DFT results

- (101)-oriented alpha-cristobalite SiO2 with 4.9 Q3 Si-OH surface sites per nm², band of the Si-O stretch of OH bonded to Hf and Si (mixed with the motion of the slab's own bonds; one mode per cell) at the reacting site before the step Hf-O-H* + SiH3(NiPr2) → Hf-O-SiH3* + HNiPr2 (earlier: HfCl4 binds at O-H and loses Cl as HCl, then H2O replaces the grafted group's Cl with OH, releasing HCl (three times)), 1.6 nm² supercell: r2SCAN+rVV10 mean length of the stretching bonds 1.668 Å, Cartesian force constant between the bond's two atoms (along the bond) 19.9 eV/Å², share of the named motion in the band 41 %
- molecular O2 at an interstitial site in a-InGaZnO4 with a reduced density of 5.53 g/cm³, site: beside a void, form at q = 0: triplet O2, metal bonds: none on either O, EC − EF = 0 eV, reference: O2(g): hybrid DFT (HSE06) (remark: a learned potential made the glass; not checked against measurements, and a related check on crystals missed; without dispersion; one site in one model) formation energy (charge 0) 0.22 eV, formation energy (charge -1) 0.04 eV, formation energy (charge -2) 0.22 eV
- monoclinic HfO2 (P21/c), Te on O's site, on the O site with 4 Hf neighbours at a mean 2.20 Å, net spin 1 μB at charge +5 and 0 μB at charge +4, in a metastable form at charge +5: DD-r2SCAN (remark: it has rearranged away from the named sites; one charge is never the lowest (negative U); an unsure charge correction; the host also self-traps holes; such values missed their lab check) vertical emission energy if radiative (hole capture at charge +4) 0.17 eV, vertical photoionization energy (hole release from charge +5) 2.30 eV
- dissociation of adsorbed CCHCHCHC(C)CHC into adsorbed CCHC(C)CHCHCC and H on Ru(0001): harmonic transition-state theory on RPBE//rev-vdW-DF2 log10 of the forward rate constant in s⁻¹ (200 °C) 0.4, log10 of the forward rate constant in s⁻¹ (300 °C) 2.7, log10 of the forward rate constant in s⁻¹ (400 °C) 4.3, log10 of the backward rate constant in s⁻¹ (300 °C, per site at unit coverages) 6.8